Simulation summary

## reaction MoCp(CO)2(NO)* → Mo(CO)2(NO)* + (Cp)* on Mo(111)
harmonic transition-state theory on rev-vdW-DF2 results
remark: this method missed its lab check on barriers; it probably has a faster way to split
lg(k_fwd/s⁻¹) at 200 °C: 6.4
lg(k_fwd/s⁻¹) at 300 °C: 7.7
lg(k_fwd/s⁻¹) at 400 °C: 8.6
log10 kb (s⁻¹ per site, unit coverages) at 300 °C: 5.0
log10 of the reactive sticking probability at 300 °C: 0.0

## the reaction Ta(CH3CH(CH2)CH3)F4* + H* → TaF4* + CH3CH(CH3)CH3* on Al-terminated Al3Ta(110)
harmonic transition-state theory on optB88-vdW//rev-vdW-DF2 results
remark: the same calculation in rev-vdW-DF2 missed its lab check on barriers; a lower minimum lies just before the saddle
log10 k_fwd (s⁻¹ per site, unit coverages) at 200 °C: 9.2
log10 k_fwd (s⁻¹ per site, unit coverages) at 300 °C: 10.0
log10 k_fwd (s⁻¹ per site, unit coverages) at 400 °C: 10.5

## the reaction Ti(C2H4)I3* → TiI3* + C2H4* on Al-terminated Al3Ti(110)
harmonic transition-state theory on rev-vdW-DF2 results
remark: this method missed its lab check on barriers; the program warned about an electronic state
lg(k_fwd/s⁻¹) at 200 °C: 8.8
lg(k_fwd/s⁻¹) at 300 °C: 9.6
lg(k_fwd/s⁻¹) at 400 °C: 10.2
log10 kb (s⁻¹ per site, unit coverages) at 300 °C: 11.0

## SiClF₂* → SiClF* + F* on Co/Si-terminated CoSi(100)
harmonic transition-state theory on r2SCAN+rVV10//rev-vdW-DF2 results
remark: the same calculation in rev-vdW-DF2 missed its lab check on barriers; no saddle was found on the path; the slab's lower magnetic state isn't used
lg(k_fwd/s⁻¹) at 200 °C: 8.1
lg(k_fwd/s⁻¹) at 300 °C: 9.0
lg(k_fwd/s⁻¹) at 400 °C: 9.7

## *CH₃NC(CH₃)(O)NCH₃ + *O → *CH₃NC(CH₃)(O)NCH₂ + *OH on Co(0001)
harmonic transition-state theory on RPBE//rev-vdW-DF2 results
log10 k_fwd (s⁻¹ per site, unit coverages) at 200 °C: 0.0
log10 k_fwd (s⁻¹ per site, unit coverages) at 300 °C: 2.3
log10 k_fwd (s⁻¹ per site, unit coverages) at 400 °C: 3.9
log10 kb (s⁻¹ per site, unit coverages) at 300 °C: 3.8

## NH₂NH* dissociation to NHNH* + H* at the (101̄5) surface of ruthenium
harmonic transition-state theory on r2SCAN+rVV10//rev-vdW-DF2 results
remark: the same calculation in rev-vdW-DF2 missed its lab check on barriers
lg(k_fwd/s⁻¹) at 200 °C: 6.7
lg(k_fwd/s⁻¹) at 300 °C: 7.9
lg(k_fwd/s⁻¹) at 400 °C: 8.7
log10 kb (s⁻¹ per site, unit coverages) at 300 °C: 1.2

## SiH₂* dissociation to SiH* + H* at the (111) surface of rhodium
harmonic transition-state theory on RPBE//rev-vdW-DF2 results
remark: a bond is so stretched that an adsorbate may be little more than its pieces; further bonds break past the saddle
lg(k_fwd/s⁻¹) at 200 °C: 12.9
lg(k_fwd/s⁻¹) at 300 °C: 12.9
lg(k_fwd/s⁻¹) at 400 °C: 12.9

## the reaction cyclo[CH2CH2CH2CH2CH]* → cyclo[CH2CH2CH2CHCH]* + H* on Si-terminated IrSi(011) (axes b < a < c)
harmonic transition-state theory on optB88-vdW//rev-vdW-DF2 results
remark: the same calculation in rev-vdW-DF2 missed its lab check on barriers
lg(k_fwd/s⁻¹) at 200 °C: 3.1
lg(k_fwd/s⁻¹) at 300 °C: 4.8
lg(k_fwd/s⁻¹) at 400 °C: 6.0
log10 kb (s⁻¹ per site, unit coverages) at 300 °C: 8.2